Simulation summary

Compound, Symmetry, Method, Remark, net spin moment [μB per atom]
SrRh2O4, P21/m, DFT-r2SCAN, -, 0.00
Ca2H6Ru, Fm-3m, DFT-r2SCAN, -, 0.00
C3N4, Cmcm, r²SCAN+rVV10, -, 0.00
GeH2S2, P21, DFT-r2SCAN, -, 0.00
AlNbO6PbSr, F-43m, DFT-r2SCAN, -, 0.00
AlCo2Si3, P-4m2, DFT-r2SCAN, -, 0.00
NbP4Ti, Cm, DFT-r2SCAN, -, 0.00
CuPbSe3Y, Cmcm, DFT-r2SCAN, -, 0.00
N2SrTa, R-3m, DFT-r2SCAN, -, 0.00
CuSb2Sr, P4/nmm, DFT-r2SCAN, -, 0.00
SeTe2Zr, P21/m, r²SCAN+rVV10, -, 0.00
ClMoNa3O4, P-43m, DFT-r2SCAN, -, 0.00
Hf3O8Sn, P2, DFT-HSE06, -, 0.00
FHOZn, Pnma, DFT-r2SCAN, -, 0.00
In2LiPt, Fm-3m, r²SCAN+rVV10, -, 0.00
SrNF, C2/m, DFT-r2SCAN, -, 0.00
AuLa4Pt2, Fdd2, DFT-r2SCAN, -, 0.00
Li2HgOBr2, Cmc21, r²SCAN+rVV10, -, 0.00
MgO4S, Cmcm, DFT-r2SCAN, -, 0.00
NeRh4P12, Im-3, DFT-r2SCAN, -, 0.00
BaMg4Si2, P42/mnm, r²SCAN+rVV10, -, 0.00
Se3TeZr3, P63/m, DFT-r2SCAN, -, 0.00
RbClF2, I4/mcm, r²SCAN+rVV10, -, 0.00
Br2NbO, Imm2, r²SCAN+D4, -, 0.00
Sr2Pr5Pt7, Cmcm, r²SCAN+rVV10, 4f moments left out, 0.00
Cd2Zr3, I4/mmm, DFT-PBEsol, -, 0.00
GaInSe4Zn, R3m, DFT-r2SCAN, -, 0.00
InK2LuSe4, R-3m, DFT-r2SCAN, -, 0.00
delafossite CoO2Pd, -, DFT-r2SCAN, -, 0.00
F2INaO, Cmcm, DFT-r2SCAN, -, 0.00
AsGaO4, P21/c, r²SCAN+rVV10, -, 0.00
AgNbSSe, R-3m, r²SCAN+rVV10, -, 0.00